Compound	Case	Theory	Remark	Defect-induced ΔE_B(Ti 2p) (initial state, averaged over 2 atoms 2.2 Å from the defect center) [eV]	Defect-induced initial-state ΔE_B(Zr 3d) for one atom at a distance of 2.2 Å from the defect center [eV]	Defect-induced initial-state ΔE_B(Ti 2p) for one atom at a distance of 2.3 Å from the defect center [eV]	Defect-induced initial-state ΔE_B(Zr 3d) for one atom at a distance of 2.3 Å from the defect center [eV]	Defect-induced O 1s core-level binding energy shift (initial-state approximation, mean of 2 atoms at 3.0 Å from the defect centre, lower-valued of 2 groups there) [eV]	Initial-state contribution to the defect-induced O 1s binding-energy shift ΔE_B of an individual atom 3.0 Å from the defect center (algebraically higher of 2 distinct shifts at that distance) [eV]
orthorhombic Hf0.5Zr0.5O2 between TiN(111) electrodes	interstitial O (1.4 Å outside the electrode's outer plane that the polarization points towards; nearest its centre are O at 0.0 Å, Ti at 2.2 Å and Ti at 2.2 Å) in a stack	PBEsol on r2SCAN geometries	atoms' shifts narrowly missed their lab check; one small model of the interface; the stack's own moments are left out	0.25	0.11	0.26	0.27	-0.08	-0.03